Fe2 Pd1 Pt1 (C2/m) / PBE / magnetic moment: 1.57 μB per atom
Al1 Co1 Nb1 Ni1 (Pmmm) / PBEsol / lowest optical phonon at the zone centre (negative if imaginary): -51.36 cm⁻¹
Co1 Ir1 Ru1 Ta1 (Pmmm), -0.8% uniaxial strain parallel to [100] / r²SCAN / volume: 13.8 Å³ per atom
Al1 As1 Ti1 (Fdd2), (001) in-plane biaxial strain of +3.6% / r²SCAN / lattice constant a: 5.204 Å / lattice constant b: 9.147 Å / lattice constant c: 8.416 Å / density: 4.967 g/cm³ / mean distance to the nearest neighbour: 2.715 Å / shortest distance from Ti to its first shell of neighbours: 2.711 Å
Hf1 Pt3 Si4 (Pm), +1.6% uniaxial strain parallel to [100] / PBE / density of states within about 0.2 eV of the Fermi level: 0.506 states/eV per atom / energy relative to the unstrained cell: 1.604 meV/atom / uniaxial stress, positive in tension: 1.984 GPa
Fe1 Pt1 (R-3m) / PBE / density of states within about 0.2 eV of the Fermi level: 0.815 states/eV per atom / mean Fermi velocity: 4.250 10⁵ m/s / spin polarisation near the Fermi level: -54.95 % / largest spin moment on one atom: 2.892 μB; vs experiment: Fe1 Pt1 (chemically ordered): ordered moment = 2.8 μB (for Fe, neutron diffraction)
Zn2TeSe (P3m1) / PW91 / calculated band gap: 0.52 eV; vs experiment: ZnSe0.5Te0.5 (alloy, F-43m): band gap = 2.3 eV
Ga1 Li1 Se2 (Ima2) / PBEsol / transverse speed of sound in a polycrystal: 1.905 km/s / elastic Debye temperature: 223.6 K
Hf1 O2 (P4_2/nmc), (001) in-plane biaxial strain of -1.5% / PBE (remark: doubtful) / hole mass (harmonic mean over directions): 1.231 m_e
diamond cubic Sn, at a pressure of 1 GPa / PBE / density of states within about 0.2 eV of the Fermi level: 0.068 states/eV per atom
Hf1 Te2 (P-3m1) / PBE / density of states within about 0.2 eV of the Fermi level: 0.290 states/eV per atom / mean Fermi velocity: 5.094 10⁵ m/s
Cs4 I3 P1 Sn1 (P-6m2), +1% uniaxial strain parallel to [0001] / PBE+D3 (remark: doubtful) / energy relative to the unstrained cell: 0.786 meV/atom